{"formula": "TiNbSn(010) surface", "sg": "Cmcm, No. 63", "case": "top layer Ti, then Sn", "xc": "DFT (r2SCAN)", "moment within spheres of topmost atoms (Ti) [μB]": 0.85}